DFT results

When RuTiCN (P3m1) is calculated with GGA-PBEsol, the energy of formation is -0.30 eV/atom. When α-NiS (P63/mmc) is calculated with MACE-MPA-0 (machine-learned potential), the energy of formation is -0.27 eV/atom. When NiS (P63/mmc) is measured, the formation enthalpy is -92.8 kJ/mol, or -0.481 eV/atom (NiAs type, 298 K). When GaInScN3 (P3m1) is calculated with r²SCAN, the energy of formation is -0.73 eV/atom. We ran GGA-PBEsol on RuNiGe2 (P4/mmm) and found that its energy of formation is -0.18 eV/atom. We ran GGA-PBE on CdTi3N (Pm-3m) (remark: doubtful: it includes the strain energy of another functional's geometry) and found that its energy of formation is -0.80 eV/atom. When GaHf2 (I4/mcm) is calculated with rSCAN (remark: doubtful: it includes the strain energy of another functional's geometry), the energy of formation is -0.47 eV/atom. We ran GGA-PBEsol on ordered LiMg0.25Zn0.75As (P-43m) and found that its energy of formation is -0.55 eV/atom. We ran r²SCAN on AlRhCu6 (P-6m2) and found that its energy of formation is -0.09 eV/atom. We ran LDA on Ca4SeO3 (Pm-3m) and found that its energy of formation is -2.65 eV/atom. We ran MACE-MPA-0 (machine-learned potential) on TaN (P-62m) and found that its energy of formation is -1.04 eV/atom. Measurements on TaN (phase not stated) find a formation enthalpy of -58.2 kcal/mol (298 K). We ran PET-OMat-S (machine-learned potential) on SnCuNi (P3m1) and found that its energy of formation is 0.24 eV/atom. When YScIn2N4 (P4mm) is calculated with GGA-PBEsol, the energy of formation is -0.89 eV/atom. We ran GGA-PBEsol on TiMoC (I-4m2) and found that its energy of formation is -0.45 eV/atom. We ran rev-vdW-DF2 on B2 MgRh and found that its energy of formation is -0.43 eV/atom. We ran GGA-PBEsol on PtMo2W (P4/mmm) and found that its energy of formation is -0.08 eV/atom. When Al3NiPtCo (P4mm) is calculated with GGA-PBEsol, the energy of formation is -0.73 eV/atom. We ran PET-OMat-S (machine-learned potential) on CuIrNb2 (Pmm2) and found that its energy of formation is -0.22 eV/atom. When rhombohedral sodium azide (started as R3m) is calculated with WC, the energy of formation is -0.13 eV/atom. In the lab, it shows a formation enthalpy of 5.1 kcal/mol. When SbB3N4 (P-43m) is calculated with PET-OMAD-S (machine-learned potential), the energy of formation is 0.20 eV/atom. We ran SevenNet-0 (machine-learned potential) on VZr2CN2 (P-3m1) and found that its energy of formation is -1.14 eV/atom. We ran RPBE on TaZrHf2N4 (I-4m2) and found that its energy of formation is -1.34 eV/atom. We ran LDA on AlB2P2As (I-4m2) and found that its energy of formation is -0.19 eV/atom. We ran SevenNet-l3i5 (machine-learned potential) on Cu2ZnO3 (P-3m1) and found that its energy of formation is -0.67 eV/atom. When B2AsBi (P-4m2) is calculated with PET-OMat-S (machine-learned potential), the energy of formation is 0.53 eV/atom. When AlWTiC (P6_3mc) is calculated with PW91, the energy of formation is -0.52 eV/atom. When Al6Ca (Pm-3m) is calculated with MS2 (remark: doubtful: it includes the strain energy of another functional's geometry), the energy of formation is 0.39 eV/atom. When VNb3N4 (P-6m2) is calculated with r²SCAN, the energy of formation is -1.26 eV/atom. When Ti4Al2CN (P-3m1) is calculated with LDA, the energy of formation is -1.10 eV/atom. When InScSi2O7 (C2) is calculated with LDA, the energy of formation is -3.02 eV/atom. We ran optB88-vdW on WSi (Pm-3m) and found that its energy of formation is 0.32 eV/atom. We ran r²SCAN on NbTiC2 (P4/mmm) and found that its energy of formation is -0.90 eV/atom. We ran LAK on C49 titanium disilicide (Cmcm) (remark: doubtful: it includes the strain energy of another functional's geometry) and found that its energy of formation is -0.42 eV/atom. As measured, TiSi2 (Fddd) has a formation enthalpy of -42.9 kcal/mol (298 K).